crystal; functional; remark; common logarithm of the rate constant of the forward reaction in s⁻¹ per site, at 200 °C and unit coverages; common logarithm of the rate constant of the forward reaction in s⁻¹ per site, at 300 °C and unit coverages; common logarithm of the rate constant of the forward reaction in s⁻¹ per site, at 400 °C and unit coverages; log10 of the site-normalized backward rate constant in s⁻¹ at unit coverages, 300 °C
cyclo[C(C(CH)(CH3))CHCHC(CH3)(O)CHCH]* + O* → cyclo[C(C(CH)(CH3))CCHC(CH3)(O)CHCH]* + OH* on Ru(10-11); harmonic transition-state theory on optB88-vdW//rev-vdW-DF2; the same calculation in rev-vdW-DF2 missed its lab check on barriers; -2.2; 0.4; 2.3; 1.4